reaction [Ru(H₂O)₆]²⁺ + C₂H₂N₃⁻ ⇌ [Ru(C₂H₂N₃)(H₂O)₅]⁺ + H₂O in aqueous solution, ligand, in any protonation state: 1,2,4-triazole
functional: ωB97M-V/SMD//B3LYP-D4 with 12 explicit outer waters plus a DLPNO-CCSD(T) correction found without them
remark: the same calculation in ωB97M-V/SMD missed its lab check; the method's mean absolute error on like measurements is 2.3 log units; a structure keeps a stray imaginary mode
base-10 logarithm of the binding constant K at 25 °C: 12.8

polar orthorhombic (Pca21) Hf0.5Zr0.5O2 with Ca on 3.12% of the cation sites and compensating vacancies on 1.56% of the O sites, stress-free, one quasi-random Zr16Hf15CaO63 cell, single domain, axis 1 the long one and 3 along the polarization as counted from fluorite
functional: r2SCAN+rVV10
remark: not checked against measurements
piezoelectric charge coefficient (d33): -2.2 pm/V
piezoelectric charge coefficient (d31): -1.6 pm/V
piezoelectric charge coefficient (d32): -2.9 pm/V
piezoelectric charge coefficient (d15): -2.2 pm/V
piezoelectric charge coefficient (d24): 7.3 pm/V
effective piezoelectric coefficient d33,f of a clamped film along c: -3.60 pm/V

amorphous InGaZnO4 (cooled at 3 K/ps), Ga atom (bonded to 4 O; 2.71 Å from the defect) at interstitial H (charge -1; as H on metal; nearest metals Ga at 1.6 Å, Zn at 2.0 Å, Ga at 2.7 Å, Ga at 2.8 Å and Zn at 3.0 Å)
functional: DFT (r2SCAN)
remark: not checked against measurements; a learned potential made the glass; usually not the lowest form at this charge; without the cell's charged background, about 0.2 eV higher per unit of positive charge; with the core hole its sign may differ
initial-state Ga 1s core-level binding energy shift relative to the Ga average in the defect-free film: -0.07 eV
initial-state Ga 1s core-level binding energy shift relative to the same atom in the defect-free structure: -0.52 eV

gaseous Fe(CO)2, name: dicarbonyliron
functional: CCSD(T)//ωB97X-D3(BJ)
remark: a large triples correction; spin-contaminated
adiabatic ionization potential: 6.65 eV